Crystal & Case & Functional & Remark & Segregation energy relative to a substitutional site in bulk Ru (negative = favorable segregation) [eV] \\
\hline
Nb at the (213̄1) twin interface of hcp Ru & replacing Ru at the most open boundary site, coverage of one solute atom per 0.93 nm² & DFT-r2SCAN & this method missed its lab check & -0.71 \\